First-principles data

| compound | space group | case | functional | remark | result |
|---|---|---|---|---|---|
| Rb3SF | Pm-3m | - | r2SCAN | - | median optical transition energy 6.401 eV |
| HfSiC2 | R3m, No. 160 | +2.25% uniaxial strain along [0001], other dimensions held | r2SCAN | - | median optical transition energy 4.793 eV; strain energy 7.938 meV per atom; longitudinal stress in uniaxial tension (+) or compression (−) 8.596 GPa |
| MgLi2SiS4 | I-42m | on the lattice of MgLi2SiSe4 | r2SCAN | - | median optical transition energy 7.423 eV |
| LaY5Sc2O12 | P1, No. 1 | at 9 GPa | PBEsol | - | median optical transition energy 8.773 eV |
| 4H-ZnS | - | - | PBEsol | - | median optical transition energy 6.157 eV |
| Cu2ZnSiS4 | Pmn21 | +1.5% uniaxial strain along [001] | MGGAC | - | median optical transition energy 6.788 eV |
| SiH4 | C2/c, No. 15 | at 8 GPa | rev-vdW-DF2 | - | median optical transition energy 7.806 eV |
| AuAlSnSe4 | C2, No. 5 | I-4 order | HSE06 | - | median optical transition energy 4.713 eV |
| ordered Si1.5Ge0.5C3 | Cm, No. 8 | +2.4% uniaxial strain along [100], other dimensions held | PBEsol | - | median optical transition energy 6.579 eV; strain energy 9.564 meV per atom; longitudinal stress in uniaxial tension (+) or compression (−) 12.78 GPa |
| CaHF | P4/nmm | - | HSE06+BSE | - | median optical transition energy 7.586 eV |
| SrO | P63/mmc, No. 194 | +2% biaxial strain in the (11-20) plane, other dimensions held | TASK | - | median optical transition energy 10.40 eV |
| Mg2Ta2O7 | C2/m, No. 12 | -1.5% uniaxial strain along [100], other dimensions held | HSE06+BSE | - | median optical transition energy 9.092 eV |
| AuCl3 | P21/c, No. 14 | +2.25% biaxial strain in the (001) plane | rev-vdW-DF2 | - | median optical transition energy 3.876 eV; strain energy 0.667 meV per atom; average in-plane stress (σ_xx + σ_yy)/2 (tensile > 0) 0.285 GPa |
| ZnMoO4 | P2/c, No. 13 | - | PBEsol | - | median optical transition energy 4.954 eV |
| Mg3BN3 | P4/mmm, No. 123 | +1% biaxial strain in the (001) plane | PBEsol | - | median optical transition energy 5.948 eV; strain energy 1.727 meV per atom; average in-plane stress (σ_xx + σ_yy)/2 (tensile > 0) 2.696 GPa |
| In4Al2NAs5 | P3m1, No. 156 | at 1.5 GPa | TASK | doubtful: so small a gap may close between the k-points | median optical transition energy 4.884 eV |
| ordered Sn0.25Ge0.5Si0.25S2 | P-4, No. 81 | on the lattice of SnGe2SiSe8 | PBEsol | - | median optical transition energy 5.211 eV |
| Bi2AlS4I | C2/m, No. 12 | +2% biaxial strain in the (001) plane, other dimensions held | PBEsol | - | median optical transition energy 3.711 eV; strain energy 6.004 meV per atom; average in-plane stress (σ_xx + σ_yy)/2 (tensile > 0) 1.874 GPa |
| SrO2 | Pnma | - | PBEsol | - | median optical transition energy 9.637 eV |
| 2H-WTe2 | - | -0.75% uniaxial strain along [11-20] | HSE06 | - | median optical transition energy 4.149 eV |
| Cs2SnH5F | I4mm, No. 107 | on the lattice of Rb2SnH5F | PBEsol | - | median optical transition energy 7.590 eV |
| Bi2LaInO6 | R3, No. 146 | - | r2SCAN | - | median optical transition energy 6.528 eV |
| Cu2HgGeS4 | Pmn21 | at 12 GPa | Hartree-Fock | - | median optical transition energy 13.86 eV |
| Bi4Ti3O12 | I4/mmm, No. 139 | at 2.5 GPa | r2SCAN | - | median optical transition energy 6.107 eV |